We ran HSE06+D3(BJ) on the point defect $\mathrm{Cl_{O}}$ in orthorhombic BaP$_{2}$O$_{4}$H$_{4}$ (Ccce, no. 68) (1 out of 16) (remark: doubtful) and found that its calculated widest gap near the Fermi level is 2.334 eV. We ran DFT-r2SCAN on the neutral point defect $\mathrm{V_{Zr}}$ in orthorhombic Mg$_{3}$Zr$_{2}$Ga$_{3}$ (Pmmm, no. 47) (vs. pure elements, 32 atoms/cell) and found that its formation energy is 2.15 eV. When the neutral point defect $\mathrm{F_{i}}$ in double perovskite Ca$_{2}$FeOsO$_{6}$ (40 atoms/cell) is calculated with DFT-r2SCAN (remark: doubtful: the moment doesn't fit the electron count, so bands are partly filled on this k-mesh), the net spin moment of the cell is 20.67 μB and the largest spin moment on one atom is 3.955 μB. When tetragonal MnNi$_{2}$Ga$_{3}$(101) (P4/mmm, no. 123) (10.5 Å slab) is calculated with DFT-r2SCAN, the work function is 4.48 eV. When the neutral point defect $\mathrm{Ar_{i}}$ in rhombohedral CsNa$_{2}$Bi (R$\bar{3}$m, no. 166) (vs. pure elements, 32 atoms/cell) is calculated with DFT-PBEsol, the formation energy is 0.52 eV. When Lu substituting for Ru in B2 RuAl (Pm-3m) (1 in 16) is calculated with DFT-HSE06, the density of states within about 0.4 eV of the Fermi level is 0.489 states/eV per atom. We ran DFT-HSE06 on a (11-20) film of Y2AsSb (about 8 Å thick (on the ordered crystal's own axes)) and found that its ionization energy is 3.95 eV. When rhombohedral TiCrC(11$\bar{2}$0) (R3m, no. 160) (5.9 Å slab) is calculated with DFT-r2SCAN, the surface energy is 3.03 J/m2.